DFT results

1. chalcopyrite BeSiP2: DFT-HSE06 volume 16.5 A^3/atom
2. La2TaVO8 (I-4m2, no. 119): PET-OMAD-S (machine-learned potential) S-wave velocity of the polycrystalline material 2.641 km s⁻¹, θD^el 349.8 K
3. SrH2PbO2BrCl (Cm, no. 8): PBEsol+D3(BJ) me* 0.61 m₀
4. In4N2PSb (Cm, no. 8): DFT (LDA) (remark: doubtful: it includes the strain energy of another functional's geometry) formation energy 0.10 eV atom⁻¹